crystal & space group & case & functional & lowest optical phonon at the zone centre (negative if imaginary) [cm⁻¹] \\
\hline
epsilon-Cu3Sn & Pmmn, #59 & shear strain of +4.5% between the [010] and [100] directions & MACE-MPA-0 (machine-learned potential) & 81.03 \\